Calculated properties

Formula, Space group, Method, Bulk modulus B [GPa]
Ba3 O6 Te1, R-3, r2SCAN, 97
As2 Ba3 S8, R-3m, r2SCAN+rVV10, 43
Mn2Rh4GaGe, R-3m, r2SCAN, 205
Mg2 Sr1 Zn6, Immm, r2SCAN, 41